orthorhombic NbZrTa$_{2}$N$_{4}$ [Pmm2], keeping the HfZrTa$_{2}$N$_{4}$ lattice by PBEsol => calculated energy band gap 0.00 eV
monoclinic GaAl$_{2}$InAs$_{2}$PSb [Pm] by PBEsol => formation enthalpy -0.25 eV atom⁻¹